{"compound": "Al1 Cl6 In2 Li1", "space_group": "Fm-3m, no. 225", "method": "r2SCAN", "E_f [eV atom⁻¹]": -1.50}